Calculated properties

ωB97X-D3(BJ) predicts that gaseous Al(vinyl)2⁺ (singlet, cation of: divinylaluminium) has a Hirshfeld atomic charge of Al of 0.92 e and a Hirshfeld charge on each vinyl ligand of 0.04 e.
hybrid DFT (HSE06) predicts that P substituting for N in aluminum nitride AlN (charge +1, spin 1/2, about C3v symmetry, nucleus: Al with 4 N at 1.90 to 1.91 Å, 3.1 Å from the atom with the most spin) has a ²⁷Al CQ of 1.10 MHz, an electric field gradient asymmetry parameter of 0.00, a net unpaired spin inside the atomic Voronoi polyhedron of 0.002 electrons, an integrated s spin density inside the atomic PAW sphere of 0.001 electrons and a net p-electron spin within the atom's projector augmented-wave sphere of -0.002 electrons.
DD-r²SCAN gives a pair made of Al at a substitutional site and Au at a substitutional site in Si (M_tot = 2 μ_B at q = 0, M_tot = 1 μ_B at q = -1) (remark: the spin is unsure) a (0/-) CTL above the VBM of 0.58 eV and a (0/-) CTL below the CBM of 0.57 eV.
DFT (r2SCAN) predicts that an O atom (bonded to 1 In and 3 Zn; 2.81 Å from the defect) at an O vacancy holding one H (charge -1; as H on metal; the missing O was bonded to 1 In and 3 Zn; nearest metals In at 1.4 Å, Zn at 1.8 Å, Zn at 2.1 Å, Zn at 2.7 Å and Zn at 3.3 Å) in amorphous InZnO_x (In/Zn = 1/3) (remark: not checked against measurements; a learned potential made the glass; it may ionize in a larger cell; metals trap two of the electrons, and in HSE06 such forms are almost never as stable as charge +1; without the cell's charged background, about 0.2 eV higher per unit of positive charge; with the core hole its sign may differ) has an O 1s binding energy shift without final-state effects, relative to the O average in the defect-free film of 0.19 eV and a defect-induced initial-state shift in the O 1s binding energy of the same atom of 0.21 eV.
hybrid DFT (HSE06) gives Zn/Hf co-substituted wurtzite Al0.75Sc0.25N with cation-site fractions of 4.17% Zn and 4.17% Hf (σ = 0, single SQS configuration, Al32Sc12Hf2Zn2N48) a longitudinal bulk acoustic wave velocity along the c axis, open circuit of 8.49 km/s.
transition-state theory on r²SCAN+rVV10 predicts that bis(ethylcyclopentadienyl)ruthenium adsorbed on a full inhibitor layer of ethanol (bound by EtOH + OH* → C2H5O* + H2O; 5.9 per nm²), less one molecule per cell, on a-HfO2 slab with 6.7 surface OH per nm² (1.19 nm² surface unit cell, gas-phase pressure of 10 Pa) (remark: not checked against measurements; one patch of a glass that a learned potential made; with estimated vibrations) has a log10(θ) at adsorption-desorption equilibrium for the intact molecule, 250 °C, reactions ignored of -6.6.
ωB97M-V//ωB97X-D3(BJ) gives gaseous POCl2 (name: dichlorooxophosphorus) an energy change of the cation on relaxation from the neutral geometry of -1.24 eV and an E(anion//anion) − E(anion//neutral) of -1.02 eV.
rev-vdW-DF2 gives the reaction SiCl* → Cl* + Si* on Si/Ti-terminated C54-TiSi2(131) (axes a < b < c) (remark: the saddle is mainly another motion than the bond's breaking) a length of the breaking Si-Cl bond in the transition state of 2.11 angstrom, an abs(ν_imag) at the TS, rigid slab of 21 cm⁻¹, a net Bader charge of the adsorbate at the transition state of -0.41 e and a change in forward activation energy on including zero-point energy of 0.00 eV.
a collision-limit estimate on ωB97M-V//PBE0-D3(BJ) with Lindemann falloff gives the gas-phase reaction cyclo[C(CH2CH3)(SiCl3)CHCHCHCH] → cyclo[C(SiCl3)CHCHCHCH] + C2H5 (remark: not checked against measurements) a log k upper limit (base 10, k in s⁻¹) at 300 °C and 100 Pa N2 of -5.7.
HSE06+rVV10 on r²SCAN+rVV10 geometries predicts that one Ta atom on suspended single-layer 1H-WS2 with a vacancy cluster of one W plus three nearest-neighbour S atoms, cut from the top face (remark: not checked against measurements; leaving the opening costs more) has a penetration barrier from above, relative to the landing site of 0.05 eV and an energy barrier for penetration through the sheet from below, measured from the landing site of 0.99 eV.
HISS predicts that a substitutional fluorine impurity (F_O) in an amorphous oxide of Ga and Zn in the atomic ratio 1:2 (O site, original bond lengths 1.85 Å (Ga) and 1.97, 2.02, 2.12 Å (Zn), Fermi energy at the CBM, relative to ½F2 and ½O2) (remark: a learned potential made the glass; not checked against measurements; one site in one model) has a formation energy at charge +1 of -0.26 eV and a formation energy at charge -1 of -0.47 eV.
r²SCAN+rVV10//rev-vdW-DF2 predicts that the reaction Ru(EtCp)(dmpd)* + O* → Ru(EtCp)* + CH3C(CH2)CHC(CH2)(CH3)O* on Ru(10-15) (dmpd: 2,4-dimethylpentadienyl) (remark: the same calculation in rev-vdW-DF2 missed its lab check; the saddle is only one stage's, and another may be higher; a lower path, on which other bonds change too, may exist; the barrier may be far too high, as the path may not begin at the reactant's lowest pose; DFT didn't follow the whole path) has an Ea relative to separately adsorbed reactants of 3.58 eV.
DLPNO-CCSD(T)/CBS//B3LYP-D4 plus ωB97M-V/SMD solvation gives the cleavage of the Si–Si bond in the Si cluster model Si(OH)2F-SiH3 by aqueous OH⁻ (associative attack at 1 molar etchant, with 3 more water molecules included explicitly) (remark: this method missed its lab check) a Gibbs energy change ΔG for forming the prereaction complex from the separated reactants at 25 °C of -22.4 kJ mol⁻¹, a relative Gibbs energy of TS1 (Si-O formation, 25 °C, separated reactants taken as zero) of 28.8 kJ mol⁻¹, a relative free energy ΔG of the adduct IM1 at 25 °C (separated reactants taken as zero) of -23.4 kJ mol⁻¹, a free energy of the second transition state (Si–Si bond breaking) with respect to the isolated reactants at 25 °C of 6.8 kJ mol⁻¹, a free energy of intermediate 2, with the bond cleaved and a new group on the centre, relative to the isolated reactants at 25 °C of -23.5 kJ mol⁻¹ and a Gibbs free energy of TS3 (H transfer) relative to the separated reactants at 25 °C of -20.5 kJ mol⁻¹.
hybrid DFT (HSE06) predicts that the Cl_O defect in a-In-Ga-Zn-O with a cation ratio of In:Ga:Zn = 3:1:1 (averaged over sites, EF = CBM, ½Cl2 and ½O2 references) (remark: a learned potential made the glass; not checked against measurements; some sites trap no further electrons) has a formation energy at charge +1 of 1.44 eV.
RPBE on PBEsol geometries gives Ga on Ir's site at the 1/2⟨110⟩ edge dislocation in Ir (Fm-3m) (b = 1/2⟨110⟩, line direction ⟨112⟩, slip plane (111), defect spacing of 9.4 Å along the line) (remark: the same calculation in r2SCAN missed its lab check in other metals) a segregation energy to the dislocation, sign chosen so that positive means attraction of 0.65 eV.
rev-vdW-DF2 gives the band of the antisymmetric Hf-Cl stretch of Cl bonded to Hf (one mode per cell) at the reacting site after the step O-H* + HfCl4 → O-HfCl3* + HCl on (OH + H)/Ge(100)-(2×1) with one pair on every dimer and all pairs oriented alike along the row (1.3 nm² per periodic cell) (remark: the product may have lower forms) a harmonic vibrational frequency of 321 cm⁻¹.
DFT (r2SCAN) predicts that an O atom (bonded to 3 Ga at 1.85 to 1.92 Å) in amorphous In-Ga oxide (In:Ga = 1:2) (defect-free, quenched sample 2) (remark: such values missed their lab check; a learned potential made the glass) has a C_Q(¹⁷O) of 5.67 MHz and a quadrupolar asymmetry parameter ηQ of 0.35.
PBEsol ΔSCF on r²SCAN+rVV10 geometries predicts that a surface O atom (bonded to Si, and to Si of the adsorbate; 0.3 Å below the adsorbate-free surface's top heavy atom) beside the adsorbed product of the step O-H* + Si(nPr)Cl3 → O-Si(nPr)Cl2* + HCl on α-cristobalite SiO2(101) with 4.9 Q³ silanols/nm² (adsorbate coverage of 0.61 per nm²) (remark: its lab check passed, but had no case like this; the product may have lower forms) has a BE(O 1s) relative to E_vac of the surface prior to adsorption (single-line experimental calibration) of 538.14 eV and an O 1s binding energy shift relative to the substrate peak of 0.20 eV.
HSE06 on r²SCAN+rVV10 geometries predicts that Ba-substituted polar orthorhombic HfO2 with Ba on 3.12% of cation sites and 1.56% of the O sites vacant to compensate it (epitaxially strained to the (111) plane of the polar phase at +2% biaxial strain, in its own lowest-energy orientation, single Hf31BaO63 SQS) (remark: not checked against measurements) has a calculated bandgap energy (counting any defect levels) of 5.61 eV.
r²SCAN+rVV10 predicts that Ca/Si co-substituted wurtzite GaN with cation-site fractions of 16.7% Ca and 16.7% Si ((0001) film, +2% epitaxial strain, one Ga32Ca8Si8N48 SQS supercell, single-domain state) (remark: not checked against measurements) has a piezoelectric coefficient e33 of 1.10 C/m2, a piezoelectric coefficient e31 of -0.24 C/m2, a piezoelectric coefficient e15 of -0.17 C/m2 and an effective e31 of a clamped film of -0.63 C/m2.
scalar-relativistic r²SCAN gives a single gas-phase pair of neutral Li and W atoms (best candidate found for the electronic ground state) an ε_HOMO(R = 0.9 Å) of -4.62 eV, an ε_HOMO(R = 1 Å) of -4.67 eV, an ε_HOMO(R = 1.1 Å) of -4.73 eV, an ε_HOMO(R = 1.2 Å) of -4.80 eV, an ε_HOMO(R = 1.3 Å) of -4.87 eV and an ε_HOMO(R = 1.4 Å) of -4.91 eV.
DFT (r2SCAN) predicts that D023-ZrGa3 (I4/mmm) (r2SCAN structure) has a specific Sharvin conductance, (001) plane of 0.296 ×10¹⁵ S/m², a specific Sharvin conductance, (100) plane of 0.456 ×10¹⁵ S/m², a specific Sharvin conductance, (110) plane of 0.461 ×10¹⁵ S/m², a specific Sharvin conductance, (101) plane of 0.453 ×10¹⁵ S/m² and a specific Sharvin conductance, (111) plane of 0.458 ×10¹⁵ S/m².
r²SCAN+rVV10 gives Sn-substituted Pca2₁ HfO2, 12.5% of cation sites (σ = 0, single SQS configuration, Hf28Sn4O64) a Born effective charge Z* of Sn (average) of 4.54 e, a Born effective charge Z* of Hf (average) of 5.18 e and a Born effective charge Z* of O (average) of -2.55 e.
HSE06 ΔSCF predicts that a Si atom (bonded to 3 O at 1.68 to 1.73 Å and 1 Hf at 3.00 Å; 1.4 Å from the defect's centre; 0.6 Å into the amorphous SiO2 from the interface) at an O vacancy (charge 0; 0.2 Å into the monoclinic HfO2 from the interface) in a stack of interface model of monoclinic HfO2(001) on a-SiO2 (remark: atoms' shifts narrowly missed their lab check; one small model of the interface; the frozen core made Si's shifts 12% too large in test molecules) has a Si 2p chemical shift relative to the same atom in the absence of the defect of -1.40 eV.
LAK on r²SCAN geometries gives an O atom (neighbours Ga at 1.91 Å (which has 5 O), Zn at 1.94 Å (4 O), Zn at 2.07 Å (4 O), Zn at 2.22 Å (4 O); 3.93 Å from the defect) at an O vacancy (charge 0; the missing O was bonded to 3 In and 1 Ga; nearest metals Ga at 1.7 Å, In at 2.2 Å, In at 2.5 Å, In at 2.6 Å and Zn at 3.1 Å) in a-InGaZnO (In:Ga:Zn = 1:3:2) (remark: such values missed their lab check; a learned potential made the glass) a C_Q(¹⁷O) of 3.92 MHz and a quadrupolar asymmetry parameter ηQ of 0.35.
ωB97M-V//ωB97X-D3(BJ) gives the unimolecular decomposition of isolated Si(NSi2H6)⁺ to NSi2H6 and Si⁺ (remark: not checked against measurements) an energy change on dissociation at 0 K of 6.28 eV.
r²SCAN with semicore states predicts that an O atom (bonded to 2 In and 1 Zn at 1.98 to 2.09 Å) in amorphous In-Ga-Zn oxide (In:Ga:Zn = 4:1:1) (defect-free, quenched sample 1) (remark: such values missed their lab check; a learned potential made the glass) has a C_Q(¹⁷O) of 6.14 MHz.
rev-vdW-DF2 predicts that MoO2F on Mo(321) has a shortest molybdenum-molybdenum bond from adsorbate to surface of 2.52 angstrom, a shortest adsorbate-to-substrate O–Mo bond distance of 2.01 angstrom, a Mo-F bond length of the adsorbed species of 1.92 angstrom and a largest Mo-O bond length inside the adsorbate of 2.10 angstrom.
transition-state theory on rev-vdW-DF2//r²SCAN+rVV10 (no better than guessing on published processes) predicts that the initial uptake of Mo(CO)6 after the inhibitor C6H6 (100 Pa; a full layer wherever it stays) on adsorbate-free Mo(110) against non-crystalline Si3N4 with 4.3 NH2 and 4.3 NH per square nanometre (precursor pressure of 10 Pa) (remark: this method missed its lab check on sticking probabilities; first steps on ideal surfaces, not a film's selectivity; one patch of a glass that a learned potential made; the slab has a lower form; this approach missed its lab check on selectivity; uptake on Mo(110) is rough) has a log10 of the Mo(110)/Si3N4 uptake rate ratio at 150 °C of 2.3, a log10 of the Mo(110)/Si3N4 uptake rate ratio at 250 °C of 1.6 and a log10 of the Mo(110)/Si3N4 uptake rate ratio at 350 °C of 1.1.
DFT (r2SCAN) predicts that an In atom (bonded to 5 O; 2.94 Å from the defect) at an O vacancy holding two H (charge +2; as one H on metal and a hydroxyl; the missing O was bonded to 2 Ga and 1 Zn; nearest metals Ga at 1.8 Å, Ga at 1.9 Å, Zn at 2.1 Å, Ga at 2.5 Å and Ga at 3.7 Å) in a-InGaZnO (In:Ga:Zn = 2:1:1) (remark: such values missed their lab check, which had only other elements; a learned potential made the glass) has a ¹¹⁵In quadrupolar coupling constant C_Q of 206 MHz and a quadrupolar asymmetry parameter ηQ of 0.28.
optB88-vdW//rev-vdW-DF2 gives the reaction NbCl5(g) + 13/4 SiH4(g) → NbSi2(s) + 5/4 SiCl4(g) + 13/2 H2(g) (remark: this method missed its lab check, putting depositions too far uphill) an E_elec(products) − E_elec(reactants) of -1.82 eV, a ΔG_rxn (200 °C, each gas at 1 bar) of -3.55 eV, a ΔG_rxn (300 °C, each gas at 1 bar) of -3.86 eV and a ΔG_rxn (400 °C, each gas at 1 bar) of -4.20 eV.
ωB97M-V//ωB97X-D3(BJ) predicts that the gas-phase dissociation Ti(OMe)4(OH2)⁻ (in loosely held pieces) → Ti(OMe)3(OH2) + OCH3⁻ (remark: not checked against measurements) has an energy change on dissociation at 0 K of 2.96 eV.